Computed values

1. Cu$_{3}$Ag$_{2}$ [P4/mmm], (101) face, 8.3-Å-thick slab: r2SCAN+SOC vacuum work function 4.30 eV
2. Nb$_{2}$CN [P6$_{3}$/mmc], (11-20) face, 6.2-Å-thick slab: hybrid DFT (HSE06) vacuum work function 3.73 eV
3. Mo$_{2}$V$_{12}$SiGe [Fm-3]: LAK (remark: doubtful: it includes the strain energy of another functional's geometry) formation energy -0.16 eV/atom
4. KScSe2, (11-20) film, about 14 Å thick (on the ordered crystal's own axes), with Rb for the outermost K: DFT (LDA) conduction band minimum below the vacuum level 2.87 eV
5. Al$_{3}$Zn$_{4}$AgY$_{2}$ [P-4m2], neutral Al vacancy (VAl) (4-fold site), 30-atom cell, μ$_{i}$ = μ$_{i}$(pure element): DFT (LDA) (remark: doubtful: it includes the strain energy of another functional's geometry) formation enthalpy 1.83 eV
6. Nb5In2 [C2/m]: vdW-DF3-opt2 DOS within ~0.2 eV of E$_{F}$ 0.925 states/eV per atom
7. HfSnPtSe6 [R3], sheet, 1 layer: HSE06+BSE E$_{b}$ (lowest direct exciton) 0.624 eV, energy of the first bright exciton 1.322 eV
8. NiMg$_{2}$Te$_{3}$ [P6$_{3}$22]: DFT (r2SCAN) (remark: not the ground state; doubtful) formation energy -0.54 eV/atom
9. RuRbCl$_{6}$ [R-3m]: optB88-vdW maximum local spin moment 1.772 μ_B
10. CdMgZn$_{2}$S$_{3}$Se [Pm]: DFT (r2SCAN) V/N 22.4 Å^3/atom
11. AuCuRb$_{2}$Cl$_{2}$Br$_{4}$ [I4/mmm], Se incorporated on the Br sublattice (SeBr), 1 out of 12: DFT (r2SCAN) theoretical gap between the highest occupied and lowest unoccupied levels 0.000 eV
12. SnLiBr$_{3}$ [R3c], (11-20) face, 10.8-Å-thick slab: hybrid DFT (HSE06) theoretical energy band gap 3.39 eV
13. InCuSc [P6$_{3}$/mmc]: PET-OMat-S (machine-learned potential) lowest zone-center optical phonon frequency (negative if imaginary) 23.76 cm^-1
14. Pt$_{5}$CaSb [P-1], neutral antisite Ca on the Pt sublattice (CaPt) (12-fold site), 42-atom supercell: vdW-DF-C09 DOS within ~0.4 eV of E$_{F}$ 0.516 states/eV per atom
15. half-Heusler CoNbGe, (110) face, 18.0-Å-thick slab: HISS theoretical energy band gap 0.52 eV
16. Co$_{2}$CaBP [I4mm], (100) face, 5.4-Å-thick slab: HSE12s (remark: doubtful: it includes the strain energy of another functional's geometry) specific surface energy 2.05 J/m²